When a boron-for-carbon substitution (B_C) (site 5 of 5) in Hf2Si3C5 (space group P3m1, No. 156) (1 in every 15 substituted) is calculated with PET-OMat-S (machine-learned potential), the substitution energy is 0.99 eV.

When FeCl2 (ferrous chloride) (space group R-3m, No. 166) is calculated with LDA (VWN), the theoretical band gap is 0.00 eV.

When a (11-20)-oriented surface of PbCdSSe (space group R3m, No. 160) (8.5 Å thick film) is calculated with PBE0@PBE, the ionization energy is 6.24 eV.

We ran SevenNet-0 (machine-learned potential) on a neutral O vacancy (next to 1 Ti) in BaTiO3 (space group Amm2) (30-atom cell, from the pure elements) and found that its formation energy is 4.89 eV.

We ran MACE-MPA-0 (machine-learned potential) on PtGeO3 (space group Cc) and found that its lowest optical phonon at the zone centre (negative if imaginary) is 78.26 cm⁻¹.

We ran PBE+D3 on Cd5ZnP2As2 (space group Cmmm, No. 65) and found that its theoretical band gap is 0.00 eV.

When a (110)-oriented surface of NaCl-type scandium phosphide (7.4 Å thick film) is calculated with PET-OMat-S (machine-learned potential), the surface energy is 1.47 J/m².

When a gallium-for-tin substitution (Ga_Sn) in AuCuSnBi (space group P3m1, No. 156) (1 in every 9 substituted) is calculated with PBE, the substitution energy is 0.18 eV.

When a sheet of W2Se3S (space group Cm) (1 layer) is calculated with HSE06@PBE, the theoretical smallest direct gap is 2.119 eV.

When LiMg2Sn (space group Cm, No. 8) is calculated with LDA, the theoretical band gap is 0.00 eV.

When a sheet of TiSSe (space group P3m1) (3 layers) is calculated with MS2, the work function is 5.48 eV.

We ran PBE on an oxygen-for-nitrogen substitution (O_N) (site 5 of 6) in GaAl2N3 (space group P3m1, No. 156) (1 in every 24 substituted) and found that its lattice constant a is 3.166 Å, its lattice constant c is 15.35 Å, its mean distance from the doped site to its 4 nearest neighbours is 1.978 Å and its change in volume per atom is 0.910 %.

We ran GFN1-xTB (tight binding) on AlGa3NAs3 (space group Cm, No. 8) and found that its energy of mixing from Ga4NAs3 and Al4NAs3 in the I-42m structure is -30.28 meV/atom.

When a (11-20)-oriented surface of Ga2In3As5 (space group R3m, No. 160) (4.2 Å thick film) is calculated with PBEsol, the surface energy is 0.46 J/m².

When a (11-20)-oriented surface of Ge2SiC (space group P3m1, No. 156) (5.3 Å thick film) is calculated with PBEsol, the mean distance to the nearest neighbour is 2.013 Å, the distance between the film's outermost nuclei is 4.649 Å and the shortest distance between two atoms is 1.787 Å.

When an arsenic-for-selenium substitution (As_Se) (site 3 of 3) in W2Se3Te (space group P3m1, No. 156) (doped with 16.7% arsenic) is calculated with PBE+D3(BJ) (remark: doubtful), the net spin moment of the cell is 0.088 μB and the largest spin moment on one atom is 0.039 μB.

When a chlorine-for-iodine substitution (Cl_I) in NaCl-type cesium iodide (1 in every 16 substituted) is calculated with PBEsol, the lattice constant a is 7.603 Å, the mean distance from the doped site to its 6 nearest neighbours is 3.621 Å and the change in volume per atom is -1.668 %.

We ran PBEsol on the (11-20) surface of CdZnPF (space group P-6m2) (4.0 Å film) and found that its ionization energy is 5.42 eV.

We ran PBE on AlTaO4 (aluminum tantalate) (space group Cmc21, No. 36) and found that its formation energy is -2.70 eV per atom.

We ran LDA on zinc-blende SiGe and found that its volume is 21.1 Å³ per atom.

When a neutral hafnium-on-zirconium antisite (Hf_Zr) in HfZr2N3 (space group I4/mmm, No. 139) (supercell of 30 atoms) is calculated with PBE, the mean outward shift of the defect site's first shell of neighbours is -0.036 Å and the largest shift of a host atom is 0.043 Å.

We ran LDA on a nanosheet of NbOBrI (space group C2, No. 5) (1L) and found that its ionization energy is 5.51 eV.

When a (010)-oriented surface of HfPtSi (space group Pnma, No. 62) (7.7 Å thick film) is calculated with revPBE (remark: doubtful: it includes the strain energy of another functional's geometry), the surface energy is 2.10 J/m².

When a nanosheet of ZrSn2S6 (space group C2/m, No. 12) (1L) is calculated with LDA, the ionization energy is 6.79 eV.